{"compound": "monoclinic MoO2", "space_group": "P21/c", "method": "B3LYP", "calculated lowest direct bandgap [eV]": 0.78}